| compound | case | functional | remark | length of the new H-Si bond in the product [Å] |
|---|---|---|---|---|
| Cl-covered Si(001)-2×1, strained by −3.0% in its plane | reaction H2(g) + Cl* → H* + HCl(g) (exchange with a surface group; the two bonds swap partners) at a surface Si atom, 2.22 nm² cell | r2SCAN+rVV10 | - | 1.49 |
| otherwise clean Si0.5Ge0.5(001)-2×1, strained to the lattice of Si (−2.0%) | reaction PH* → P* + H* (decomposition of an adsorbed fragment; the group's H moves to a surface Si atom that is two bonds from its site) bridging the two atoms of one dimer (Si and Si), 2.36 nm² cell | r2SCAN+rVV10 | one random arrangement of the alloy; the path was followed in a higher electronic state | 1.49 |